Calculated properties

[DFT-PBEsol] Pb2AcNaS4 (space group Cccm, orthorhombic) (remark: doubtful): harmonic mean of the directional hole effective masses = 1.066 m₀